Task: estimate the DFT-PBEsol result for MnCrSb2O8 (Cmmm) ([010]–[100] shear strain: +0.75%).
Answer: net spin moment 0.56 μB per atom

Q: What does rSCAN give for intermetallic Fe3PtNi2 (Pmma)?
A: The net spin moment is 1.72 μB per atom.

Task: estimate the DFT (r2SCAN) result for Cu2Ag2EuSrGe4 (C222).
Answer: net spin moment 0.68 μB per atom

Q: What does hybrid DFT (HSE06) give for CrCuPd6 (P4/mmm) (remark: not the ground state)?
A: The net spin moment is 0.27 μB per atom.

Task: estimate the DFT-PBEsol result for the scandium nickel oxide ScNiO3 (R3c).
Answer: net spin moment 0.19 μB per atom

Task: estimate the DFT-PBEsol result for the palladium iron telluride PdFe2Te4 (C2/m) (udud magnetic order).
Answer: net spin moment 0.00 μB per atom

Q: What does DFT-PBEsol give for the strontium calcium cobalt sulfide Sr2CaCoS6 (P21/c) (keeping the Sr2CaIrS6 lattice)?
A: The net spin moment is 0.09 μB per atom.

Task: estimate the DFT (r2SCAN) result for the iron indium gallium selenide Fe2InGa3Se8 (C2) (FM).
Answer: net spin moment 0.57 μB per atom

Task: estimate the optPBE-vdW result for intermetallic Ru2Co4Ni (R3m).
Answer: net spin moment 0.82 μB per atom

Q: What does hybrid DFT (HSE06) give for intermetallic NiCo6Al (P4/mmm)?
A: The net spin moment is 1.46 μB per atom.

Q: What does r²SCAN0 give for LiGaMn2O6 (R3) (spins alternating (0001) planes)?
A: The net spin moment is 0.00 μB per atom.

Q: What does DFT-PBEsol give for Sr2NiO3F (P4/nmm)?
A: The net spin moment is 0.14 μB per atom.